## tetragonal Al2AsSe [P4/mmm]
r2SCAN results
bulk modulus K: 83 GPa

## In2HfS3 [P21/m]
r2SCAN+rVV10 results
formation energy from the elements: -1.11 eV atom⁻¹

## orthorhombic ZrTa2C [Cmmm]
r2SCAN+rVV10 results
calculated density: 11.97 g/cm³
decomposition energy ΔE_d (compound minus competing phases): 71 meV/atom
atomisation energy per atom: 8.08 eV atom⁻¹
total density of states (TDOS) at E_F: 0.53 per eV per atom

## Sr16Ge7VO32 [P1]
r2SCANh results
remark: the magnetic order is undecided
net spin moment: 0.02 μB/atom